Calculated properties

* a-InGaZnO₄ cooled at a rate of 3 × 10¹² K/s, Zn atom (bonded to 4 O; 3.88 Å from the defect) at an O vacancy holding one H (charge -1; as H on metal; the missing O was bonded to 1 Ga and 3 Zn; nearest metals Zn at 2.0 Å, Ga at 2.0 Å, In at 2.1 Å, Zn at 2.8 Å and Ga at 2.9 Å): r2SCAN meta-GGA (remark: not checked against measurements; a learned potential made the glass; metals trap two of the electrons, and in HSE06 such forms are almost never as stable as charge +1; without the cell's charged background, about 0.2 eV higher per unit of positive charge; with the core hole its sign may differ) initial-state Zn 1s binding energy relative to the average for zinc in the defect-free film -0.61 eV, Zn 1s binding energy shift without final-state effects, relative to the same atom in the absence of the defect -0.11 eV